First-principles data

HSE06 with spin-orbit coupling, on the junction's k-mesh predicts that CuInGeS₄ (space group I4̄, tetragonal) has a calculated band gap of the junction material with spin-orbit coupling of 2.41 eV.
HSE06 with spin-orbit coupling, on the junction's k-mesh gives AlSiP (space group R3m, rhombohedral) (plane: (1 0 1), donors: 5, acceptors: 5, bias: 2, permittivity: 27.4) a calculated band gap of the junction material with spin-orbit coupling of 1.73 eV.
HSE06 with spin-orbit coupling, on the junction's k-mesh gives wurtzite lithium bromide a calculated band gap of the junction material with spin-orbit coupling of 5.99 eV.
HSE06 with spin-orbit coupling, on the junction's k-mesh gives Mg2SeS (space group P-4m2) a calculated band gap of the junction material with spin-orbit coupling of 3.72 eV.
HSE06 with spin-orbit coupling, on the junction's k-mesh predicts that CuZn2InSe4 (space group I-42m) has a calculated band gap of the junction material with spin-orbit coupling of 1.34 eV.
HSE06 with spin-orbit coupling, on the junction's k-mesh gives barium triselenide (space group Aea2, orthorhombic) a calculated band gap of the junction material with spin-orbit coupling of 1.33 eV.
HSE06's form (at 20% exact exchange) with spin-orbit coupling, on the junction's k-mesh gives Rb₅CuO₂S (space group P4/mmm, tetragonal) (plane: (1 0 0), donors: 10, acceptors: 10, bias: 0.3, share: 20) a calculated band gap of the junction material with spin-orbit coupling of 2.05 eV.
HSE06 with spin-orbit coupling, on the junction's k-mesh predicts that K₂Mg₃S₄ (space group P2/c, monoclinic) has a calculated band gap of the junction material with spin-orbit coupling of 4.14 eV.